Q: What does MACE-MPA-0 (machine-learned potential) give for a two-dimensional crystal of In₄TeSe₂S?
A: The ΔE_mix vs. isostructural 2D In₄Se₃S and 2D In₄Te₃S is 3.392 meV per atom.